Formula; Symmetry; Case; Functional; Work function [eV]
chromium tetraphosphide(001) surface; C2/c, monoclinic; top layer 2 P, then Cr; DFT-r2SCAN; 4.93